Al(N(CH3)2)F adsorbed on Al-terminated Al3Ti(110) was studied in optB88-vdW//rev-vdW-DF2 (remark: the same calculation in rev-vdW-DF2 missed its lab check), where its formation energy with Al(s), CH₄(g), NH₃(g), HF(g) and H₂(g) as reference species equals -1.70 eV.
the O-site F dopant in a-InGaZnO₄ (3 K/ps quench) (O site, original bond lengths 1.99 Å (Zn), 2.03 Å (In), 2.05 Å (In), Fermi energy at the CBM, relative to ½F₂ and ½O₂) was studied in HSE06 (remark: a learned potential made the glass; not checked against measurements; one site in one model), where its E^f (q = +1) equals -1.00 eV.
the +2 charge state of the peroxide created when holes self-trap in amorphous 1:3:6 In-Ga-Zn oxide (on atoms within a few Å of an O site at the top of the valence band, originally bonded to Zn at 1.93 Å, Zn at 2.02 Å, Zn at 2.03 Å, Zn at 2.13 Å, Fermi level at the conduction band minimum, against the perfect film) was studied in DD-PBE0 (remark: a learned potential made the glass; not checked against measurements, and a related check on crystals missed; one site in one model), where its E^f (q = +2) equals 4.20 eV.
CH₃C(O)₂CHC(CH)O adsorbed on the Ru(101̄1) surface was studied in RPBE//rev-vdW-DF2 (remark: the same calculation in rev-vdW-DF2 missed its lab check), where its E_form (ref. CH₄(g), H₂O(g), H₂(g)) equals 7.27 eV.
Within optB88-vdW//rev-vdW-DF2, adsorbed CH₃CHCH on the Mo–Si-terminated t-MoSi₂(110) surface (t = tetragonal) (remark: the same calculation in rev-vdW-DF2 missed its lab check) is found to have an energy of formation from CH₄(g) and H₂(g) of 2.04 eV.
Within RPBE//rev-vdW-DF2, SiHCl adsorbed on the Mo(321) surface (remark: the same calculation in rev-vdW-DF2 missed its lab check) is found to have an E_form (ref. SiH₄(g), HCl(g), H₂(g)) of -2.45 eV.
an interstitial O2 molecule in amorphous In-Ga-Zn oxide (In:Ga:Zn = 2:1:2) (at a site beside a void where it rests at charge 0 as a triplet O2 molecule, with O bonded to no metal, and O bonded to Zn at 2.32 Å, Fermi level at the conduction band minimum, against O2 gas) was studied in r2SCAN (remark: a learned potential made the glass; not checked against measurements, and a related check on crystals missed; without dispersion; one site in one model), where its E^f (q = 0) equals 0.90 eV and its E^f (q = -2) equals 0.04 eV.
Within r2SCAN+rVV10//rev-vdW-DF2, Mo(HI)(NH)I2 adsorbed on Mo/N-terminated β-Mo2N(001) (remark: the same calculation in rev-vdW-DF2 missed its lab check; a bond is so stretched that an adsorbate may be little more than its pieces; the program warned about an electronic state; some starts fell apart, so it may be short-lived) is found to have a ΔE_form (ref. Mo(s), HI(g), NH₃(g), H₂(g)) of -5.05 eV.